Computed values

Calculations on Ir$_{3}$Pt$_{2}$Ni (space group C2/m) with DFT (PBEsol) yield a B$_{0}$ of 325 GPa.

Calculations on CdZr$_{3}$N (space group Cmcm) with DFT (PBEsol) yield a B$_{0}$ of 132 GPa.

With MACE-MPA-0 (machine-learned potential), we obtain for KLuTe$_{2}$ (space group P6$_{3}$/mmc) a B$_{0}$ of 26 GPa.

With DFT (PBEsol), we obtain for Ga$_{5}$P$_{2}$As$_{2}$Sb (space group C2) a B$_{0}$ of 71 GPa.